Calculated properties

formula	symmetry	case	method	upper cut-off frequency enclosing 50% of the integrated spectral thermal conductivity κ(ω) for 100 nm grains [cm⁻¹]	upper cut-off frequency enclosing 90% of the integrated spectral thermal conductivity κ(ω) for 100 nm grains [cm⁻¹]
Sr3AlAs3	Cmce, no. 64	for T = 600 K	r²SCAN+rVV10	39	108
AgZn3(CO3)4	C2, no. 5	for T = 600 K	r2SCAN meta-GGA	56	191
CsEuSiS4	P2_12_12_1, no. 19	for T = 300 K	r²SCAN+rVV10	34	65
La2InGaO6	P2_1/c, no. 14	for T = 600 K	r2SCAN meta-GGA	63	295
spinel zinc thiochromite	Fd-3m, no. 227	for T = 300 K	r2SCAN meta-GGA	89	197
Ca(ClO2)2 (calcium chlorite)	Ccce, no. 68	for T = 300 K	r²SCAN+rVV10	80	209
Li2Ba2US5	C2/m, no. 12	for T = 600 K	r2SCAN meta-GGA	47	149
CaSc2O4 (calcium scandate)	Pnma, no. 62	for T = 300 K	r2SCAN meta-GGA	131	299
K5AuO2I2	Pbam, no. 55	for T = 300 K	r²SCAN+rVV10	40	110
Pt3Ge2	Pnma, no. 62	for T = 300 K	r2SCAN meta-GGA	40	103
Cu2O3	R-3c	at 600 K	r2SCAN meta-GGA	131	268
Co3InSnS2	R-3m, no. 166	for T = 300 K	r2SCAN meta-GGA	115	235
MgFeAlO4	P4_122, no. 91	for T = 600 K	r²SCAN+U	100	257
Bi2Se3 (bismuth selenide)	P-3m1, no. 164	for T = 300 K	r²SCAN+rVV10	33	111
Na2CrF4	P21/c	at 300 K	r²SCAN+U	73	245
Ga3SiCN3	Pm	at 300 K	r2SCAN meta-GGA	156	304
Cu2CdIn2Se5	Cm, no. 8	for T = 300 K	r²SCAN+rVV10	36	88
ThHTeI	R3m, no. 160	for T = 300 K	r²SCAN+rVV10	50	94
MgNi2IrO6	R3, no. 146	for T = 300 K	r²SCAN+U	90	166
B4 magnesium oxide	-	for T = 300 K	r2SCAN meta-GGA	210	373
LaGaSe2	Cm, no. 8	for T = 600 K	r²SCAN+rVV10	49	110
SrSc4Si5O17	P2_1/m, no. 11	for T = 600 K	r2SCAN meta-GGA	75	377
CaGeO3	C2/c	at 300 K	r2SCAN meta-GGA	89	275
Hf2FePtBi2	I-42d, no. 122	for T = 600 K	r2SCAN meta-GGA	54	117